DFT results

CaFe2AsP [I4mm]
functional: r2SCAN
Néel temperature TN: 284 K

Ca2Fe2O5 [Fmmm]
functional: r2SCAN
Néel temperature TN: 600 K
mean-field transition temperature TMF: 895 K
asymptotic Curie temperature: -790 K
energy span of the magnon dispersion: 121 meV
spin-wave velocity vsw (maximum): 32 km/s
slowest spin-wave velocity vsw: 23 km/s
expt.: Ca2Fe2O5 (Pnma): Curie-Weiss temperature = -615 K; Ca2Fe2O5 (brownmillerite, Pnma): Néel temperature = 725 K (powder)

rhombohedral Fe1 O3 Ra1 [R3m]
functional: r2SCAN
Néel temperature TN: 341 K
energy span of the magnon dispersion: 109 meV
spin-wave velocity vsw (maximum): 8.4 km/s
slowest spin-wave velocity vsw: 3.5 km/s

orthorhombic Mn1 Sb2 Sr2 [Pnma]
functional: r2SCAN
Néel temperature TN: 83 K
mean-field transition temperature TMF: 409 K
energy span of the magnon dispersion: 39 meV
spin-wave velocity vsw (maximum): 13 km/s
slowest spin-wave velocity vsw: 2.1 km/s